First-principles data

gaseous Ru(C9H15N2Si)2(cod) (C9H15N2Si has SMILES Cc1cc[n-]c(=N[Si](C)(C)C)c1), from the C2/c crystal, 4 f.u. per primitive cell by rev-vdW-DF2 => electric dipole moment 1.31 D, average Ru-N bond distance 2.120 Å, average Ru-C bond distance 2.173 Å